DFT results

crystal; space group; method; volume [Å³ per atom]
Mn4Co8Pb3Si; R-3m; r2SCAN; 13.2